Ni2BeSi2 (P-3m1) was studied in r2SCAN meta-GGA, where its G equals 107 GPa and its Young's modulus (Y) equals 270 GPa.

Within r2SCAN+U, LiCaCu3Ru3O12 (R-3) is found to have a G of 91 GPa and a Young's modulus (Y) of 234 GPa.

In3Te4Br (Pna21) was studied in r2SCAN+rVV10, where its G equals 11 GPa and its Young's modulus (Y) equals 28 GPa.

ZnCo4Fe6GeO16 (Cm) was studied in r2SCAN+U, where its G equals 71 GPa and its Young's modulus (Y) equals 188 GPa.

Fe5GeSi4 (R-3m) was studied in r2SCAN meta-GGA, where its G equals 115 GPa and its Young's modulus (Y) equals 300 GPa.

BeCN2 (Pc) was studied in r2SCAN meta-GGA, where its G equals 137 GPa and its Young's modulus (Y) equals 335 GPa.

Within r2SCAN meta-GGA, Re3Tc5OsGe (Pmn21) is found to have a G of 127 GPa and a Young's modulus (Y) of 339 GPa.

Co2LiSi (Fm-3m) was studied in r2SCAN meta-GGA, where its G equals 136 GPa and its Young's modulus (Y) equals 330 GPa.

Within r2SCAN meta-GGA, ZnMn3La2Ge4 (P-4m2) is found to have a G of 55 GPa and a Young's modulus (Y) of 134 GPa.

Within r2SCAN+U, CoNiMgO4 (Imma) is found to have a G of 90 GPa and a Young's modulus (Y) of 225 GPa.

Within r2SCAN meta-GGA, PaCeCaO5F (Cm) is found to have a G of 68 GPa and a Young's modulus (Y) of 179 GPa.

Within r2SCAN meta-GGA, AlPtSr (P-6m2) is found to have a G of 16 GPa and a Young's modulus (Y) of 44 GPa.

As measured, TiN (Fm-3m) has a shear modulus of 173 GPa (Brillouin scattering) and a Young's modulus of 350 GPa. Within r2SCAN meta-GGA, zinc-blende titanium mononitride is found to have a G of 92 GPa and a Young's modulus (Y) of 241 GPa.

Within r2SCAN meta-GGA, Mn3MoN4 (I-42m) is found to have a G of 51 GPa and a Young's modulus (Y) of 136 GPa.

Within r2SCAN+rVV10, CdBr2Cl3 (P-1) is found to have a G of 5 GPa and a Young's modulus (Y) of 15 GPa.

zinc titanium nitride (Pmc21) was studied in r2SCAN meta-GGA, where its G equals 61 GPa and its Young's modulus (Y) equals 164 GPa.

silver orthovanadate (R3c) was studied in r2SCAN meta-GGA, where its G equals 10 GPa and its Young's modulus (Y) equals 29 GPa.

Ni4Cr3V9 (P4/mmm) was studied in r2SCAN meta-GGA, where its G equals 69 GPa and its Young's modulus (Y) equals 181 GPa.

Nb2V4O9 (P31) was studied in r2SCAN meta-GGA, where its G equals 86 GPa and its Young's modulus (Y) equals 223 GPa.

Within r2SCAN+U, InMnF3 (Pm-3m) is found to have a G of 26 GPa and a Young's modulus (Y) of 71 GPa.

Within r2SCAN+rVV10, MgCr2Te4 (Fd-3m) is found to have a G of 22 GPa and a Young's modulus (Y) of 58 GPa.

Ti5Ni3Cl24 (C2/m) was studied in r2SCAN+U+rVV10, where its G equals 9 GPa and its Young's modulus (Y) equals 23 GPa.

Ti3CaLi2Sb2Te3 (R3m) was studied in r2SCAN meta-GGA, where its G equals 30 GPa and its Young's modulus (Y) equals 75 GPa.

Within r2SCAN meta-GGA, zirconium oxysulfide (P-62m) is found to have a G of 45 GPa and a Young's modulus (Y) of 124 GPa.

V2Sc2Ba3As2O5 (I4/mmm) was studied in r2SCAN meta-GGA, where its G equals 51 GPa and its Young's modulus (Y) equals 129 GPa.

Within r2SCAN meta-GGA, Cr5S6 (C2/m) is found to have a G of 51 GPa and a Young's modulus (Y) of 126 GPa.

Re2Ta3C3 (I4/mmm) was studied in r2SCAN meta-GGA, where its G equals 212 GPa and its Young's modulus (Y) equals 529 GPa.

Within r2SCAN+U, Mg2Mo3O8 (P63mc) is found to have a G of 85 GPa and a Young's modulus (Y) of 219 GPa.

Ir3NiCr2 (P-62m) was studied in r2SCAN meta-GGA, where its G equals 138 GPa and its Young's modulus (Y) equals 350 GPa.

V3CsSe2S (P21/m) was studied in r2SCAN+D4, where its G equals 15 GPa and its Young's modulus (Y) equals 39 GPa.

Within r2SCAN meta-GGA, NiCuF7 (Imma) is found to have a G of 33 GPa and a Young's modulus (Y) of 79 GPa.

Mg4Bi2O9 (P-3c1) was studied in r2SCAN meta-GGA, where its G equals 77 GPa and its Young's modulus (Y) equals 195 GPa.